Computed values

formula	space group	system	functional	remark	result
H-terminated Si(110) (one H per top Si atom) with 2.4 HF per nm² adsorbed	-	cell area 1.25 nm²	RPBE//r2SCAN+rVV10	a rebuilt layer, which a real surface needn't reach; r2SCAN+rVV10 missed its lab check on level shifts	vacuum-level shift ΔE_vac from the unmodified surface, with the slab-interior potential as reference 0.46 eV
the gas-phase reaction AlCl2(OtBu) → AlCl2(OH) + Me2C=CH2	-	-	PBE0-D3(BJ)	not checked against measurements	enthalpy of reaction at 298 K 66.6 kJ/mol; ΔS_rxn at 298 K and 1 bar 183 J/(mol K)
cubic Ir	Fm-3m	lanthanum diffusion via vacancies, substitutional on the Ir site, paired with V_Ir	optB86b-vdW on r2SCAN geometries	not checked against measurements; may not be converged with the cell's size	vacancy–solute binding energy, positive for attraction 0.99 eV
a free-standing (110) film of 5 cation layers cut from polar orthorhombic (Pmn21) HfO2	-	indexed on a 3.4 × 5.1 × 3.8 Å cell, with 2 × (O replaced by 2 F) on each face per 47 Å² cell	r2SCAN+rVV10	not checked against measurements	Δd_1,2/d_bulk (cation layers counted from the surface, average of both surfaces) 0.5 %; Δd_2,3/d_bulk (cation layers counted from the surface, average of both surfaces) 0.3 %
polar Pca2₁ Hf0.5Zr0.5O2 with cation-site fractions of 6.25% Ga and 6.25% Ta	-	fully relaxed, one Hf14Zr14Ga2Ta2O64 special quasirandom structure (SQS), single-domain, x_1 along the long axis and x_3 along P, with P referenced to fluorite	DFT (LDA)	not checked against measurements	d33 -2.8 pm/V; d31 -2.9 pm/V; d32 -2.2 pm/V; d15 -2.8 pm/V; d24 10.0 pm/V; d33,f of a substrate-clamped film along the c axis -4.42 pm/V
reaction RuO(Cp)* → Ru(Cp)* + O* on Ru(10-11)	-	-	harmonic transition-state theory on r2SCAN+rVV10//rev-vdW-DF2	the same calculation in rev-vdW-DF2 missed its lab check on barriers	log10 of the rate constant of the forward reaction in s⁻¹ at 200 °C 10.7; log10 of the rate constant of the forward reaction in s⁻¹ at 300 °C 11.1; log10 of the rate constant of the forward reaction in s⁻¹ at 400 °C 11.3; log10 kb (s⁻¹ per site, unit coverages) at 300 °C 6.1
free pair of neutral vanadium and yttrium atoms	-	lowest-lying state found, unrestricted orbitals	scalar-relativistic r2SCAN	spin-contaminated, so the true ground state's may differ	net number of unpaired spins at a separation of 2.2 Å 4
bare Pnma-NiSi(010) (shortest cell edge along b)	-	Al atom (in CH3Al; bonded to C, and to Ni and 2 Si of the surface) of reacted AlHMe2 (split into CH4Al (on Ni and Si) and CH3 (on Si)), adsorption density 0.89 nm⁻²	r2SCAN ΔSCF on r2SCAN+rVV10 geometries	not checked against measurements; the thin slab distorts; the surface is metastable, as it has a lower form; other products may be lower	core-level Al 2p3/2 binding-energy shift (relative to Al bonded to H and 2 C in gaseous AlHMe2, after adding the adsorbate-free surface's work function) -2.61 eV; initial-state part of the Al 2p3/2 shift (relative to Al bonded to H and 2 C in gaseous AlHMe2, after adding the adsorbate-free surface's work function) 0.97 eV; final-state (screening) part of the Al 2p3/2 shift (relative to Al bonded to H and 2 C in gaseous AlHMe2, after adding the adsorbate-free surface's work function) -3.58 eV
gas-phase DEA reaction CF3CN + e⁻ → CF2CN⁻ + F	-	parent molecule: trifluoroacetonitrile	CCSD(T)//ωB97X-D3(BJ)	not checked against measurements	thermodynamic energy threshold E_thr at 0 K 3.08 eV
monoclinic Ga2O3	-	magnesium substitutional on gallium paired with the gallium self-interstitial (Mg_Ga–Ga_i), q = +2, 4-fold and 6-fold coordinated Ga sites, host Ga–O bond lengths 1.84–1.87 Å and 1.94–2.07 Å, respectively	DFT-r2SCAN	-	O Bader charge averaged over 2 atoms located 3.2 Å from the center of the defect -1.36 e; O Bader charge averaged over 2 atoms located 3.3 Å from the center of the defect -1.31 e; Q_O (Bader, single atom at r = 4.1 Å from the defect centre) -1.33 e; Q_Ga (Bader, single atom at r = 4.2 Å from the defect centre) 1.87 e; Q_O (Bader, single atom at r = 4.2 Å from the defect centre) -1.37 e
(101) surface of α-cristobalite SiO2 with a single-silanol density of 4.9 nm⁻²	-	etch step (*O)3SiBr + HF(g) → (*O)3SiF + HBr(g) (HF replacing Br), in-plane cell area of 1.63 nm²	HSE06-D3(BJ)//r2SCAN+rVV10 with a ωB97M-V cluster correction	r2SCAN+rVV10 missed its lab check on barriers	activation energy from the adsorbed state 1.67 eV; ΔETS vs. isolated reactants 1.16 eV; E(TS) − E(adsorbed products) 1.98 eV
bcc Mo(110) / about 7 Å of melt-quenched MoO2 / fcc Rh(111) junction	-	mean of 3 small samples, listed from the bottom up, matched at 14:15 surface cells, strained by up to 1.7%, each crystal's close-packed rows turned from the last one's by 11°	DFT-r2SCAN	this method missed its lab check; a learned potential made the glass	unrelaxed work of separation at the weakest rigid cut 2.32 J/m2; relaxed W_sep at the weakest rigid cut 0.877 J/m2
gaseous TaF5(NMe3)	-	name: pentafluoro(trimethylamine)tantalum	ωB97M-V//ωB97X-D3(BJ)	-	Ta 5d character of the excess-electron orbital in the relaxed anion 73 %; F 2p character of the excess-electron orbital in the relaxed anion 18 %; weight of the relaxed anion's excess-electron orbital outside the span of the occupied free-atom shells 9 %; root-mean-square radius of the excess electron's orbital at the optimized anion geometry 1.4 Å
dissociation of gaseous Ir(OAc)3 into Ir(OAc)2 and OAc	-	-	B2GP-PLYP-D3(BJ)//ωB97X-D3(BJ)	not checked against measurements	0 K bond dissociation energy 3.36 eV
free pair of neutral helium and rubidium atoms	-	lowest electronic state found, relative to the separated-atom limit	scalar-relativistic MP2	not checked against measurements	pair potential V(r) at r = 0.7 Å 77.06 eV; pair potential V(r) at r = 0.8 Å 51.49 eV; pair potential V(r) at r = 0.9 Å 36.01 eV; pair potential V(r) at r = 1 Å 25.85 eV; pair potential V(r) at r = 1.1 Å 18.73 eV; pair potential V(r) at r = 1.2 Å 13.55 eV
a-Si3N4 with 4.3 NH2/nm² and 4.3 NH/nm²	-	Si atom (bonded to 3 Cl and Si) of intact adsorbed Si2Cl6, adsorption density 0.86 nm⁻²	HSE06 ΔSCF on r2SCAN+rVV10 geometries	its lab check passed, but had no case like this; one small patch, and a learned potential made the glass; the surface is metastable, as it has a lower form	binding energy Eb of the silicon 2p3/2 level with respect to the vacuum level of the surface without adsorbates (calibrated to one measured line) 106.77 eV; ΔEB(Si 2p3/2) relative to the substrate line 1.50 eV